We ran DFT-r2SCAN on a C atom occupying a P lattice site (site 1 of 5) in Ga7InP5As3 in #6 (1 out of 10) and found that its ΔE_sub is 3.1 eV.